Computed values

Calculations on Ti4C3N [R-3m] (-0.75% biaxial strain in the (0001) plane) with PBE yield a lattice strain perpendicular to the (0001) planes of 0.375 %.

With rVV10, we obtain for GeBi2Te4 [R3m] (+1.5% equibiaxial strain in (0001)) a lattice strain perpendicular to the (0001) planes of -1.612 %.

Calculations on Ga2AlP3 [P3m1] (+2% equibiaxial strain in (0001)) with PBEsol yield a lattice strain perpendicular to the (0001) planes of -0.934 %.

Calculations on RuCo3GeSi3 [R3] (+1.5% equibiaxial strain in (0001)) with PBEsol yield a lattice strain perpendicular to the (0001) planes of -1.230 %.